Calculated properties

DFT-PBEsol gives Ga2In4AsP3Sb2 [P1, triclinic] an isotropic shear modulus μ (Hill approximation) of 30.16 GPa, a Hill Young's modulus EH of 77.22 GPa, a highest Γ-point phonon frequency of the simulation cell of 342.0 cm^-1, a formation energy referenced to the Cm phases of In2GaAs2Sb and In2GaP2Sb of -1.493 meV atom⁻¹, a VRH Poisson's ratio of 0.280 and an empirical Vickers hardness estimate of 4.554 GPa.
PET-OMat-S (machine-learned potential) gives Fe4V3NbSb4 [P-43m, cubic] an isotropic shear modulus μ (Hill approximation) of 63.90 GPa, a Hill Young's modulus EH of 165.6 GPa, a highest Γ-point phonon frequency of the simulation cell of 335.1 cm^-1, a formation energy referenced to the F-43m phases of NbFeSb and VFeSb of 8.494 meV atom⁻¹, a VRH Poisson's ratio of 0.296 and a vL (polycrystal) of 5.263 km s⁻¹.
DFT-PBEsol gives Hg2CdS3 [I-4m2, tetragonal] an isotropic shear modulus μ (Hill approximation) of 16.30 GPa, a Hill Young's modulus EH of 44.89 GPa, a c11 of 88.78 GPa, a c12 of 38.74 GPa, a c13 of 54.72 GPa and a c33 of 71.59 GPa.
MACE-MPA-0 (machine-learned potential) gives GaInLi2S4 [I-4, tetragonal] an isotropic shear modulus μ (Hill approximation) of 21.79 GPa, a Hill Young's modulus EH of 55.56 GPa, a c11 of 59.45 GPa, a c12 of 27.22 GPa, a c13 of 34.94 GPa and a c33 of 58.23 GPa.
DFT-PBEsol gives Cd5Mg3S5Te3 [P3m1, trigonal] an isotropic shear modulus μ (Hill approximation) of 14.19 GPa, a Hill Young's modulus EH of 38.82 GPa, a c11 of 69.98 GPa, a c12 of 40.47 GPa, a c13 of 36.51 GPa and a c33 of 74.29 GPa.
DFT-PBEsol predicts that RhK2O2F [P-3m1, trigonal] has an isotropic shear modulus μ (Hill approximation) of 55.05 GPa, a Hill Young's modulus EH of 138.4 GPa, a c11 of 193.6 GPa, a c12 of 51.99 GPa and a c13 of 53.90 GPa.
PET-OMat-S (machine-learned potential) gives Cu2AuPd2 [C2/m, monoclinic] an isotropic shear modulus μ (Hill approximation) of 40.81 GPa, a Hill Young's modulus EH of 112.3 GPa, a VRH Poisson's ratio of 0.375, a vL (polycrystal) of 4.082 km s⁻¹, a vt (polycrystal) of 1.824 km s⁻¹ and a ΘD (elastic) of 251.0 K.
PET-MAD-S 1.6 (machine-learned potential) gives SnPb6Se7 [R-3m, rhombohedral] an isotropic shear modulus μ (Hill approximation) of 22.45 GPa, a Hill Young's modulus EH of 58.15 GPa, a c11 of 76.26 GPa, a c12 of 26.94 GPa, a c13 of 38.76 GPa and a c33 of 64.29 GPa.
MACE-MPA-0 (machine-learned potential) predicts that GdSiO [C2/m, monoclinic] has an isotropic shear modulus μ (Hill approximation) of 66.33 GPa, a Hill Young's modulus EH of 167.3 GPa, a VRH Poisson's ratio of 0.261, a vL (polycrystal) of 5.719 km s⁻¹, a vt (polycrystal) of 3.251 km s⁻¹ and a ΘD (elastic) of 412.4 K.
MACE-MPA-0 (machine-learned potential) predicts that CuMoZr2 [P4/mmm, tetragonal] has an isotropic shear modulus μ (Hill approximation) of 44.24 GPa, a Hill Young's modulus EH of 118.0 GPa, a c11 of 202.3 GPa, a c12 of 84.64 GPa, a c13 of 81.33 GPa and a c33 of 167.1 GPa.
PET-OMAD-S+D3(BJ) (machine-learned potential) gives CuPS4 [P-1] an isotropic shear modulus μ (Hill approximation) of 8.00 GPa, a Hill Young's modulus EH of 21.37 GPa and a VRH Poisson's ratio of 0.336.
MACE-MPA-0 (machine-learned potential) gives BiSnHf2Sb2 [Cm, monoclinic] an isotropic shear modulus μ (Hill approximation) of 40.14 GPa, a Hill Young's modulus EH of 105.0 GPa, a highest Γ-point phonon frequency of the simulation cell of 184.6 cm^-1, a formation energy referenced to the P-4m2 phases of Hf2SnSb3 and Hf2SnBi3 of 19.32 meV atom⁻¹, a VRH Poisson's ratio of 0.308 and a vL (polycrystal) of 3.708 km s⁻¹.
DFT-PBEsol gives OsRuSb4 [P2/m] an isotropic shear modulus μ (Hill approximation) of 89.46 GPa, a Hill Young's modulus EH of 220.6 GPa, a VRH Poisson's ratio of 0.233, a vL (polycrystal) of 5.021 km s⁻¹, a vt (polycrystal) of 2.963 km s⁻¹ and a ΘD (elastic) of 353.5 K.
PET-OMAD-S (machine-learned potential) predicts that In2SbTe [P4/mmm, tetragonal] has an isotropic shear modulus μ (Hill approximation) of 21.46 GPa, a Hill Young's modulus EH of 56.17 GPa, a c11 of 72.66 GPa, a c12 of 52.36 GPa, a c13 of 21.06 GPa and a c33 of 106.7 GPa.
PET-OMat-S (machine-learned potential) gives CaTeO4 [P2/c] an isotropic shear modulus μ (Hill approximation) of 45.67 GPa, a Hill Young's modulus EH of 118.3 GPa, a VRH Poisson's ratio of 0.295, a vL (polycrystal) of 5.790 km s⁻¹, a vt (polycrystal) of 3.120 km s⁻¹ and a ΘD (elastic) of 433.7 K.
DFT-PBEsol predicts that Cu2Mg2Ca3P4 [P-3m1, trigonal] has an isotropic shear modulus μ (Hill approximation) of 49.88 GPa, a Hill Young's modulus EH of 121.1 GPa, a c11 of 158.4 GPa, a c12 of 47.72 GPa and a c13 of 34.73 GPa.